compound  symmetry  method  density of states within about 0.2 eV of the Fermi level [states/eV per atom]
ZnNiCo₂Sc₄  R-3m, no. 166  DFT (LDA)  0.718